Simulation summary

Ca4YIn5(001) surface (No. 123), top layer In, then Ca, In and Y by r²SCAN => work function 4.2 eV
SrHo2S4(100) surface (No. 62), top layer Sr, then S by r²SCAN => surface relaxation Δz of the outer Sr atoms (relative to the slab center, outward positive) -0.46 Å
cubic perovskite strontium manganite(211) surface, top layer a half-occupied layer of O, then SrMnO, from the bulk band edges by r2SCAN+U => ionization potential 6.0 eV
sulvanite-type copper niobium selenide(110) surface, top layer a half-occupied layer of Cu2Se2, then CuNbSe2, from the bulk band edges by HSE06 => CBM depth below vacuum 3.1 eV
Sr3VPO8 (No. 166), randomly substituted solid solution by r²SCAN => average first-neighbour V–O interatomic distance 1.70 Å, average first-neighbour P–O interatomic distance 1.55 Å
ordered Hf0.75Ti0.25O2(010) surface (No. 2), top layer 2 O, then O, from the bulk band edges by r²SCAN => CBM depth below vacuum 4.4 eV
Sc3Ir4Al (Pmmm), (001) surface, ending in ScIr over ScIr and IrAl by r²SCAN => work function 4.3 eV
BP1−xAsx (x = 0.508) (No. 216), randomly substituted solid solution by r²SCAN => mixing enthalpy 11.5 meV/atom, mixing enthalpy interaction parameter 0.092 eV per shared site, mass per unit volume 4.21 g/cm³, V/V_Vegard − 1 -0.1 %
chalcopyrite silver aluminium selenide(101) surface (No. 122), top layer Ag, then Se, from the bulk band edges by HSE06 => CBM depth below vacuum 3.9 eV
La2RuC (No. 71) by r2SCAN+rVV10 => calculated bandgap 0.0 eV
Ga2SnO4(010) surface (No. 40), top layer Sn, then 2 O, from the bulk band edges by r²SCAN => CBM depth below vacuum 2.4 eV
RbYO2 (R-3m), interstitial H by HSE06 => trap level Et − Ev (+1/-1) 3.72 eV, trap depth Ec − Et (+1/-1) 1.44 eV
C2H5KN3O3PS2(010) surface (No. 2), top layer H, then HO by r2SCAN+rVV10 => surface energy γ 0.3 J m-2
HfMoO4(010) surface (No. 12), top layer O, then HfMoO2, from the bulk band edges by HSE06 => ionization potential 6.5 eV
ordered Sc0.25Ga0.75N (No. 8), vanadium-for-scandium substitution by r2SCAN with HSE06 band edges (remark: further charges may be stable) => unpaired-electron count n_unp at a net charge of +2 0.00, unpaired-electron count n_unp at a net charge of +1 1, unpaired-electron count n_unp at a net charge of 0 2
antimonselite (antimony triselenide), Br_Se, Wyckoff position 4c at (0.21, 0.25, 0.31), growth conditions giving the defect its lowest formation energy by r2SCAN+rVV10 with HSE06 band edges => defect formation energy of the +1 charge state for EF at the valence band edge -0.47 eV, defect formation energy of the -1 charge state for EF at the valence band edge 1.85 eV
monoclinic zirconium dioxide (No. 14), nearest-neighbor Ga_Zr–Cl_O pair by HSE06 (remark: the host may rearrange around Cl_O–Ga_Zr(+4); the host may rearrange around Cl_O(+3); the host may rearrange around Ga_Zr(+1)) => binding energy Eb (energy cost of separating the pair) for Cl_O^+3 + Ga_Zr^+1 ⇌ (Cl_O-Ga_Zr)^+4 2.20 eV
palladium thiophosphate (No. 164), H_i by HSE06 => trap level Et − Ev (+1/0) 1.94 eV, trap depth Ec − Et (+1/0) 0.66 eV, trap level Et − Ev (0/-1) 2.02 eV, trap depth Ec − Et (0/-1) 0.57 eV
C10H8CoN14 (C2/c) by r2SCAN+rVV10 => E_exf 20.3 meV/Å^2, energy per atom required to isolate a layer from the bulk 36 meV/atom, monolayer ionization energy 4.89 eV, E_vac − E_CBM (monolayer) 3.32 eV
gallium nitride, nearest-neighbor Mg_Ga–Ca_Ga pair by HSE06 (remark: the host may rearrange around Ca_Ga–Mg_Ga(+1)) => binding energy Eb (energy cost of separating the pair) for Ca_Ga^+1 + Mg_Ga^0 ⇌ (Ca_Ga-Mg_Ga)^+1 0.74 eV
monoclinic wolframite scandium niobate, Zr_Sc by r2SCAN with HSE06 band edges (remark: further charges may be stable) => zero-phonon energy for hole capture at a centre of charge 0 4.44 eV, E_rel (h⁺ capture at q = 0) 0.83 eV, ⟨ħω⟩ (h⁺ capture, initial q = 0) 82 meV, S (Huang–Rhys, lower bound) for h⁺ capture at q = 0 10.1, classical activation energy for non-radiative capture of a hole by the defect with charge 0 3.93 eV, Eem (radiative h⁺ capture, initial charge 0) 3.61 eV
Ca5MoN5(001) surface (No. 57), top layer a half-occupied layer of Ca, then N, Ca2MoN3, N and 3 Ca by r²SCAN => surface energy γ 1.0 J m-2
BaYAgSe3 (Cmcm), (130) surface, ending in Ag over BaSe, from the bulk band edges by HSE06 => ionization potential 4.6 eV
ordered In1.5Ga0.5O3 (No. 148), Cl_O, 18f (0.02, 0.2, 0.4) by r2SCAN with HSE06 band edges => trap level Et − Ev (+1/0) 2.97 eV, trap depth Ec − Et (+1/0) 0.02 eV
wurtz-stannite Cu2MgSiSe4, N_Se, under growth conditions most conducive to the defect, on the 2a site at (0, 0.7, 0.34) by r2SCAN with HSE06 band edges (remark: further charges may be stable) => defect formation energy of the 0 charge state for EF at the valence band edge 2.63 eV, defect formation energy of the -1 charge state for EF at the valence band edge 3.09 eV
GeSb4S7 (No. 11), S_i by HSE06 => trap level Et − Ev (+2/0) 0.55 eV, trap depth Ec − Et (+2/0) 1.08 eV, trap level Et − Ev (0/-2) 1.08 eV, trap depth Ec − Et (0/-2) 0.55 eV
NbRhGe (F-43m), self-trapped hole by r²SCAN (remark: no self-trapped carrier was found) => self-trapping energy 0.00 eV
Ta3B2(100) surface (No. 127), top layer Ta, then B by r²SCAN => surface energy γ 3.5 J m-2
Cu2NiF5 (No. 63) by r²SCAN => calculated bandgap 0.0 eV
zinc oxide, nearest-neighbor S_O–S_O pair by HSE06 (remark: the host may rearrange around S_O(+2)) => binding energy Eb (energy cost of separating the pair) for S_O^0 + S_O^+2 ⇌ (S_O-S_O)^+2 0.90 eV
Sr3In2Ge (Cmcm), (021) surface, ending in Sr over SrGe and In by r²SCAN => work function 2.3 eV
G-phase MnAl12, dilute-limit Ir incorporation by r²SCAN (remark: it replaces Mn; with a chemical potential of -0.93 eV for the replaced atom) => impurity solution energy relative to its pure element -2.46 eV